{"compound": "baddeleyite-type HfO2", "system": "complex of a S atom occupying an O lattice site and a Ti atom occupying a Hf lattice site (SO–TiHf), charge -2, spin 1, on the O site with 3 Hf at a mean 2.08 Å, about C1 symmetry, nucleus: Hf with 6 O at 2.05 to 2.32 Å and 1 S at 2.36 Å, 4.42 Å from the atom with the most spin", "method": "DD-PBE0 on HSE06 geometries", "remark": "hardly checked against measurements for such a metal; the isotropic part lacks core polarization", "Hf-177 isotropic HFCC [MHz]": 6.00, "¹⁷⁷Hf anisotropic hyperfine parameter b (A∥ = a + 2b) [MHz]": 0.28}